Simulation summary

According to SevenNet-0 (machine-learned potential), CuRhIrSc$_3$ [C2/m] has a formation enthalpy of -0.8 eV atom⁻¹.

According to rVV10, a 2D slab of PdSe$_6$I$_2$ [P$\bar{1}$] (1 layer) (remark: doubtful: it relaxed to a cell whose proportions differ from the given one's by over 8%) has a formation enthalpy of -0.1 eV atom⁻¹.

At the r²SCAN level, Ni$_5$Ta [C2/m] shows a formation enthalpy of -0.2 eV atom⁻¹.

At the PBEsol level, Ta2CoRu3 [R-3m] shows a formation enthalpy of -0.1 eV atom⁻¹.

At the PBEsol level, Sn$_2$Hg$_3$Cs$_2$S$_8$ [P$\bar{1}$] shows a formation enthalpy of -0.6 eV atom⁻¹.

At the WC level, V4AgGaC2 [P-6m2] (remark: doubtful: it includes the strain energy of another functional's geometry) shows a formation enthalpy of -0.5 eV atom⁻¹.

At the r²SCAN level, ZrTiSn [I4/mmm] (remark: doubtful) shows a formation enthalpy of -0.5 eV atom⁻¹.

According to HSE06, CdCs$_2$GeSO$_3$ [P1] has a formation enthalpy of -1.4 eV atom⁻¹.

At the r2SCAN+D3(BJ) level, ReMo$_2$S$_4$Se$_2$ [Cm] shows a formation enthalpy of -0.7 eV atom⁻¹.

Measurements on GaSe (phase not stated) find a formation enthalpy of -161.2 kJ/mol. According to r2SCAN+rVV10, δ-GaSe [P6$_3$mc] (remark: doubtful: it includes the strain energy of another functional's geometry) has a formation enthalpy of -0.7 eV atom⁻¹.

According to PBEsol, In$_2$CuCa [Cmcm] has a formation enthalpy of -0.4 eV atom⁻¹.

At the MACE-MPA-0 (machine-learned potential) level, CuYbSb$_2$ [P4/nmm] shows a formation enthalpy of -0.5 eV atom⁻¹.

According to rev-vdW-DF2, Pt2Se3Te [C2/m] has a formation enthalpy of -0.4 eV atom⁻¹.

At the r2SCAN-L level, a sheet of HfSbSe4 [C2/m] (1 layer) (remark: doubtful: it includes the strain energy of another functional's geometry) shows a formation enthalpy of -0.8 eV atom⁻¹.

According to PET-OMat-S (machine-learned potential), HfZrIr2Sb2 [P-42m] has a formation enthalpy of -0.7 eV atom⁻¹.

At the r²SCAN level, Ga$_4$CoRh$_3$ [P4/mmm] shows a formation enthalpy of -0.6 eV atom⁻¹.